Formula, Symmetry, Case, Theory, Remark, Result
outward hopping of N at the Si termination of IrSi(011), -, "b<a<c axes, the most weakly bound of 4 adsorbed N atoms per cell (5.1 atoms/nm²), the others staying on the surface, from the minimum-energy site in the 2.15–4.3 Å depth range to the minimum-energy site in the 0–2.15 Å depth range", RPBE on rescaled rev-vdW-DF2 geometries, "not checked against measurements; the layer reconstructs the surface, and other reconstructions may be lower; a whole plane shifted sideways, so it may depend on the slab's size", overall barrier height excluding zero-point energy 1.84 eV
"hydroxylated monoclinic HfO2(-111), with 2.3 terminal OH and 2.3 bridging OH per nm²", -, "C atom (bonded to O and 3 C) of intact adsorbed tBuOH, coverage 0.76 per nm²", r2SCAN ΔSCF on r2SCAN+rVV10 geometries, not checked against measurements, core-level C 1s binding-energy shift (relative to C bonded to O and 3 C in gaseous tBuOH) -0.29 eV; initial-state part of the C 1s shift (relative to C bonded to O and 3 C in gaseous tBuOH) 0.87 eV; final-state (screening) part of the C 1s shift (relative to C bonded to O and 3 C in gaseous tBuOH) -1.16 eV
a-GaZnO (Ga:Zn = 1:1), -, "Ga atom (bonded to 5 O; 2.83 Å from the defect) at an O vacancy with one H 4.0 Å away (charge -1; as H on metal; the missing O was bonded to 2 Ga and 2 Zn; the metals nearest to the vacant site are Ga at 1.3 Å, Zn at 1.8 Å, Zn at 2.1 Å, Zn at 3.2 Å and Zn at 3.4 Å)", DFT-r2SCAN, such values missed their lab check; a learned potential made the glass; metals trap two of the electrons, ⁷¹Ga NMR quadrupolar coupling parameter C_Q -21.6 MHz; quadrupolar asymmetry 0.30
reaction AlH(hfac)* → AlH* + hfac* on Al/Cu-terminated θ-CuAl2(101), -, hfac: hexafluoroacetylacetonate, RPBE//rev-vdW-DF2, the saddle has no imaginary mode on a rigid slab, "ETS − EIS, with the adsorbed reactant as initial state 1.34 eV"
a-GaZnO (Ga:Zn = 1:5), -, "Zn atom (bonded to 5 O; 3.99 Å from the defect) at an O vacancy holding one H (charge +1; as H on metal; the missing O was bonded to 1 Ga and 2 Zn; nearest metals Zn at 1.7 Å, Zn at 1.9 Å, Ga at 2.4 Å, Zn at 2.8 Å and Zn at 2.8 Å)", HSE06 on r2SCAN geometries, such values missed their lab check; a learned potential made the glass, zinc-67 quadrupolar coupling C_Q -23.5 MHz
amorphous SiO2 with 1.4 free OH per nm², -, "etch step (*O)2SiF2 + HF(g) → (*O)SiF3 + *OH (HF breaking the Si-O back bond, with a neighbouring group of the surface as the proton's relay; once the site has reacted with 1 HF), at the Si that starts bonded to F at 1.58, F at 1.58, O at 1.59 and O at 1.60 Å, whose 1.60 Å bond breaks, 1.45 nm² cell", HSE06-D3(BJ)//r2SCAN+rVV10, "not checked against measurements; one patch of a glass that a learned potential made; one site of one small amorphous model; other bonds change too; the surface is metastable, as it has a lower form", reaction energy from separated reactants to product 0.06 eV
hexagonal La2O3, #164, "Si substitutional on La paired with a Ge substitutional on La, charge -1, spin 1/2, about C1 symmetry, nucleus: O with 1 Ge at 1.95 Å and 3 La at 2.40 to 2.43 Å, 1.95 Å from the atom with the most spin", DFT-HSE06, this charge is never the stable one, oxygen-17 hyperfine interaction tensor eigenvalue closest to zero 3.66 MHz; oxygen-17 hyperfine interaction tensor eigenvalue with the middle absolute value 4.27 MHz; largest-magnitude principal value of the ¹⁷O hyperfine tensor -19.5 MHz; core-polarization contribution to the ¹⁷O isotropic hyperfine coupling constant 5.79 MHz
a shorted capacitor of tetragonal (P4mm) BaTiO3 (001) between Fe(001) electrodes, -, "16 cation planes thick, ending in TiO2 below and BaO above, bcc Fe strained to fit the film, abrupt single-domain model, polarized away from the top interface, reached by spontaneous reversal from the opposite polarity, planes counted from the interface that the polarization points away from", r2SCAN+rVV10, not checked against measurements, out-of-plane polar cation–anion displacement δz in cation plane 7 0.12 Å; out-of-plane polar cation–anion displacement δz in cation plane 8 0.14 Å; out-of-plane polar cation–anion displacement δz in cation plane 9 0.12 Å; out-of-plane polar cation–anion displacement δz in cation plane 10 0.13 Å; out-of-plane polar cation–anion displacement δz in cation plane 11 0.11 Å; out-of-plane polar cation–anion displacement δz in cation plane 12 0.13 Å
antipolar orthorhombic (Pbca) ZrO2 with Ba on 6.25% of the cation sites and Nb on 12.5% of the cation sites, -, "stress-free, one quasi-random Zr26Nb4Ba2O64 cell", DFT (LDA), not checked against measurements, shortest pseudocubic lattice parameter 5.015 Å; intermediate pseudocubic lattice parameter 5.058 Å; longest pseudocubic lattice parameter 5.237 Å
a-InZnO (In:Zn = 1:3), -, "In atom (bonded to 5 O; to 6 O without the defect; 2.76 Å from the defect) at an O vacancy holding one H (charge -1; as H on metal; the missing O was bonded to 3 In and 1 Zn; nearest metals Zn at 1.8 Å, In at 1.9 Å, Zn at 2.0 Å, In at 2.8 Å and In at 3.7 Å)", DFT-r2SCAN, "not checked against measurements; a learned potential made the glass; it may ionize in a larger cell; metals trap two of the electrons, and in HSE06 such forms are almost never as stable as charge +1; includes a lasting rearrangement of the glass; without the cell's charged background, about 0.2 eV higher per unit of positive charge; with the core hole its sign may differ", "ΔEB(In 1s, initial state) with respect to the pristine-film In average 0.06 eV; initial-state In 1s core-level shift (CLS) from the same atom's binding energy in the pristine structure 0.07 eV"
a-In–Ga–Zn–O with cation ratio In:Ga:Zn = 2:3:1, -, "O atom (bonded to 2 Ga and 2 Zn; 3.91 Å from the defect) at an O vacancy holding one H (charge -1; as H on metal; the missing O was bonded to 2 In and 2 Ga; nearest metals Ga at 1.8 Å, In at 2.4 Å, Ga at 2.5 Å, In at 3.1 Å and In at 3.3 Å)", DFT-r2SCAN, "not checked against measurements; a learned potential made the glass; it may ionize in a larger cell; metals trap two of the electrons, and in HSE06 such forms are almost never as stable as charge +1; without the cell's charged background, about 0.2 eV higher per unit of positive charge; with the core hole its sign may differ", "ΔEB(O 1s, initial state) with respect to the pristine-film O average 0.69 eV; initial-state O 1s core-level shift (CLS) from the same atom's binding energy in the pristine structure 0.05 eV"
Si, #227, "interstitial Ge at the perfect screw dislocation, Burgers vector 1/2⟨110⟩, line along ⟨110⟩, core structure: glide set, reconstructed with a double period, one defect per 15.4 Å of line", DFT-r2SCAN, -, "shortest interatomic distance to Ge at the core in charge state 0 2.35 Å; Löwdin atomic charge of Ge at the dislocation core (defect charge state 0) 0.01 e; separation between the most favourable binding site and the centre of the dislocation core in charge state 0 0.8 Å; Voronoi excess volume, before segregation, of its most favourable core site at charge 0 3.8 %"
reaction HfCp2NCl* → HfCp2N* + Cl* on Hf/N-terminated HfN(100), -, -, harmonic transition-state theory on optB88-vdW//rev-vdW-DF2, the same calculation in rev-vdW-DF2 missed its lab check on barriers, log10 of the forward rate constant in s⁻¹ at 200 °C 3.4; log10 of the forward rate constant in s⁻¹ at 300 °C 5.0; log10 of the forward rate constant in s⁻¹ at 400 °C 6.1
clean C54-TiSi2(001), -, "F atom (bonded to C; one of 7 alike) of intact adsorbed octafluorocyclobutane, adsorbed at a surface density of 0.64 × 10¹⁴ per cm²", PBEsol ΔSCF on r2SCAN+rVV10 geometries, "its lab check passed, but had no case like this; the thin slab distorts; the surface is metastable, as it has a lower form; at best metastable, as a reacted form is lower; a charge-transfer final state, so the main line may lie higher", F 1s core-level binding energy relative to EF (calibrated against one experimental peak) 688.70 eV
8-formula-unit perovskite SrZrO3 cell containing 1 La and 1 Li in place of Sr atoms, -, "Pm-symmetry configuration, lowest in energy of those found, stress σ = 0", DFT-PBEsol, not checked against measurements, "lowest zone-centre optical mode frequency (40-atom cell, LO–TO splitting neglected) 68 cm⁻¹; frequency of the hardest optical Γ mode in the 40-atom cell with no LO-TO correction 774 cm⁻¹"
polar orthorhombic (Pca21) Hf0.5Zr0.5O2 with Ho on 6.25% of the cation sites and compensating vacancies on 1.56% of the O sites, -, "zero stress, single Hf15Zr15Ho2O63 SQS, homogeneous polarization switching via the tetragonal phase", DFT-r2SCAN, not checked against measurements, "polarization reversal barrier 47.7 meV per formula unit; total energy change on polarization reversal with the dopant configuration frozen 16.0 meV per formula unit; ferroelectric polarization Ps along c, half of the total reversal 2P_s 47.3 μC/cm2"